low-density amorphous InGaZnO4 (5.24 g/cm³), O atom (bonded to 1 Ga and 2 Zn at 1.83 to 1.95 Å), defect-free, quenched sample 4 by r2SCAN with semicore states (remark: such values missed their lab check; a learned potential made the glass) -> NQCC C_Q for ¹⁷O 5.09 MHz